Formula	Functional	Remark	Valence offset (film less substrate) [eV]	Conduction offset (film less substrate) [eV]
cubic LaAlO3(110)/SiC2N4(110) interface	r2SCAN+rVV10 with HSE06 band edges	-	-0.111	-0.805
K2SO4(100)/hexagonal GaN(11-20) interface	r2SCAN+rVV10 with HSE06 band edges	-	-1.45	2.93
KPrS2(10-14)/InP(110) interface	r2SCAN+rVV10 with HSE06 band edges	4f levels left out	-1.11	0.580
Mg3Nb6O11(0001)/Cu2O(111) interface	r2SCAN+rVV10 with HSE06 band edges	-	0.824	0.0538
ScAl3C3(10-10)/MoSe2(0001) interface, fit 2	r2SCAN+rVV10 with HSE06 band edges	-	0.949	0.278
Ge2As2Te5(0001)/BaSnO3(100) interface	r2SCAN+rVV10 with HSE06 band edges	-	1.61	-0.524
Pmn21 Ag3PS4(110) on Fdd2 TiP2S6(110)	r2SCAN+rVV10 with HSE06 band edges	-	1.09	1.06
InGaSb2(100) [zincblende (110)]/InAs(110) interface	r2SCAN+rVV10 with HSE06 band edges	-	0.665	0.487
CaHI(001)/MoSe2(0001) interface	r2SCAN+rVV10 with HSE06 band edges	-	-1.27	1.24
ZnGa2O4(111)/K3Sb(10-10) interface, fit 2	r2SCAN+rVV10 with HSE06 band edges	-	-3.49	0.0649
hexagonal GaN(11-20)/Al6Ge5(10-11) interface	r2SCAN+rVV10 with HSE06 band edges	-	-1.86	0.536
Fd-3m Si(110) on Pna21 ZnGeN2(010), fit 2	r2SCAN+rVV10 with HSE06 band edges	-	1.68	-0.466